{"formula": "Mg4VO5", "sg": "C2/m", "xc": "r²SCAN+rVV10", "crystal density [g/cc]": 4.07, "energy above the convex hull of competing phases [meV/atom]": 14, "cohesive energy (E_coh) [eV atom⁻¹]": 5.52}